DFT results

* ordered Mg₀.₅Cd₀.₅GeP₁.₅As₀.₅ in P1: PBEsol atomic volume 22.7 Å3/atom
* ordered CdS₀.₂Se₀.₈ in R3m: r2SCAN density 5.372 g/cc, avg. NN distance r_NN 2.621 angstrom, cell parameter a 4.300 angstrom, lattice constant c 52.70 angstrom, mean distance d_avg of the 4 nearest atoms from the Cd site 2.634 angstrom
* alpha-Bi₂SeO₅ in Aem2, +4.5% (001) biaxial strain: r2SCAN+D3(BJ) strain energy E_s 13.97 meV atom⁻¹, avg. in-plane stress (+ = tension) 2.684 GPa
* Ba4H4At3Br in I4mm: PBEsol computed E_g 2.55 eV
* intermetallic Ca₂AuBi in Fm3̄m, -2.25% (001) biaxial strain: SOGGA atomic volume 25.2 Å3/atom
* intermetallic MgPt₆Ga in P4/mmm: MACE-MPA-0 (machine-learned potential) atomic volume 15.4 Å3/atom
* CaMg5Bi4 in P-3m1: PBEsol G_Hill 18.48 GPa, VRH Young's modulus 47.91 GPa, C11 66.62 GPa, C12 32.09 GPa, C13 22.14 GPa, C33 66.74 GPa
* La3SnO in Pm-3m, -0.8% biaxial strain in the (001) plane: r2SCAN atomic volume 25.6 Å3/atom
* potassium sodium lutetium fluoride (K₂NaLuF₆) in I4/m: SevenNet-l3i5 (machine-learned potential) atomic volume 16.7 Å3/atom
* SrSi2 in P4332: PBEsol bulk modulus 63 GPa [experiment: bulk modulus 50.3 GPa (SrSi2 type)]
* calcium lanthanum niobium oxide (Ca₂LaNbO₆) in I4/m: r2SCAN atomic volume 14.5 Å3/atom
* ZrHf₂SeTe₅ in P3m1, at 8 GPa: LDA computed E_g 0.00 eV
* Hf3Zr5Al4 in Cm: AM05 electronic density of states near the Fermi level (within about 0.4 eV) 0.746 states/eV per atom
* intermetallic BaSr₂Mg in P4mm, at the lattice parameters of BaSr₂Zn: PBEsol ρ_ph(300 K) in the ab plane 53.63 uOhm cm, phonon resistivity ρ_ph parallel to c at T = 300 K 99.03 uOhm cm, electron-phonon interaction constant lambda 0.376, electronic MFP λ_e (T = 300 K) 4.521 nm
* ordered FeAl₁.₅Ga₀.₅ in C2, -0.5% (001) biaxial strain: PBEsol strain energy E_s 0.647 meV atom⁻¹, avg. in-plane stress (+ = tension) -1.671 GPa
* ordered Rb₂S₀.₅Se₀.₅ in P4/mmm: mBEEF atomic volume 42.0 Å3/atom
* intermetallic ZrCu₂Sn in Fm3̄m: PBEsol (remark: without LO-TO splitting) highest phonon wavenumber at q = 0 (without LO–TO splitting) 177 cm^-1
* Hf3N4 in Fd-3m: PBEsol+SOC (remark: doubtful: it includes the strain energy of another functional's geometry) formation energy per atom -1.77 eV per atom
* Ag2MnPbTe4 in I-42m: HSE06 electronic density of states near the Fermi level (within about 0.2 eV) 0.061 states/eV per atom, spin polarisation in the vicinity of the Fermi level 21.80 %, maximum site-projected spin moment 4.633 Bohr magnetons
* intermetallic YPd₂Al in P6₃/mmc, at 6 GPa: HSE12 (remark: without LO-TO splitting) highest phonon wavenumber at q = 0 (without LO–TO splitting) 305 cm^-1
* barium aluminum platinum silicide (BaAl₂PtSi) in I4mm: PBEsol electronic density of states near the Fermi level (within about 0.2 eV) 0.456 states/eV per atom, G_Hill 45.50 GPa, VRH Young's modulus 116.1 GPa, C11 135.7 GPa, C12 52.28 GPa, C13 64.92 GPa
* In₄BNP₄ in Cm: r2SCAN+SOC computed E_g 0.23 eV
* Na₂H₂ClF₃ in Pm, (001) biaxial strain, ε_∥ = +4.5%, ε_⊥ = 0: HSE06+BSE exciton binding energy (lowest direct state) 1.647 eV, energy of the first bright exciton 4.511 eV, 589 nm refractive index with excitonic contributions included 1.462
* Ga4SnSb2S in I-42m: LDA (remark: doubtful: the gap is so narrow that the bands may be crossed or inverted) computed E_g^dir 0.083 eV
* K₂GeClBr₃ in Immm: AM05 computed E_g^dir 1.127 eV
* titanium molybdenum germanide (TiMoGe) in I4/mmm: r2SCAN-L (remark: doubtful: it includes the strain energy of another functional's geometry) formation energy per atom -0.40 eV per atom
* In2PSb in R3m: PBEsol (remark: without LO-TO splitting) highest phonon wavenumber at q = 0 (without LO–TO splitting) 305 cm^-1
* PCl3 in P63, at 1.5 GPa: PBEsol+D3(BJ) computed E_g^dir 3.150 eV
* intermetallic CaInBi₂ in C2/m: r2SCAN atomic volume 29.5 Å3/atom
* CdAs₂PbO₆ in R3: HSE06 frequency of the lowest Γ-point optical mode (negative values denote imaginary frequencies) 29.45 cm^-1
* L12 Cu₃Pt, -1.2% (001) biaxial strain: r2SCAN density 12.91 g/cc, avg. NN distance r_NN 2.573 angstrom, minimum first-shell distance around Pt 2.573 angstrom, longest Pt bond length in the first coordination shell 2.611 angstrom, strain along the (001) plane normal 1.690 %
* KSnSe2S in P-1: LDA m_e* 0.48 m_0